First-principles data

r2SCAN with HSE06 band edges run on Nb3W on amorphous SiO2 (remark: a learned potential made the glass; doubtful) finished: p-SBH = 5.32 eV
HSE06 with spin–orbit coupling run on interface of HgₓMg₁₋ₓTe (x = 0.625) with MgTe on a (001) CdTe substrate finished: ΔE_c (MgTe relative to Hg₀.₆₂₅Mg₀.₃₇₅Te) = 1.42 eV, ΔE_v (Hg₀.₆₂₅Mg₀.₃₇₅Te relative to MgTe) = 0.747 eV, computed band gap E_g of Hg₀.₆₂₅Mg₀.₃₇₅Te = 0.767 eV, computed band gap E_g of MgTe = 2.93 eV
r2SCAN+rVV10 run on P-4m2 AlInAs2(100) [zincblende (110)] on P63/mmc BN(0001) finished: work of separation W_sep = 0.247 J/m2, shortest distance across the interface = 3.47 Å, interface dipole potential step ΔV = 0.195 eV
r2SCAN+rVV10 with HSE06 band edges run on Ti₃B₄ (001) contact to RbLaO₂ (0001) (remark: this method failed a lab check: a barrier's change between two metals on one substrate) finished: n-SBH = 4.07 eV, p-SBH = 0.677 eV